First-principles data

At the SevenNet-0 (machine-learned potential) level, FePt6 [Immm] (remark: doubtful: it relaxed to a cell whose proportions differ from the given one's by over 8%) shows a Debye temperature from elastic wave velocities of 192.6 K.
At the HISS level, La8Pt4Pd12Al15Ni [I-4m2] shows a density of states N(E) averaged over approximately EF ± 0.4 eV of 0.560 states/eV per atom.